| Formula | Symmetry | Method | Total magnetic moment per atom [Bohr magnetons per atom] |
|---|---|---|---|
| Li4Mg2Pd3Si3 | P3m1 | r²SCAN | 0.00 |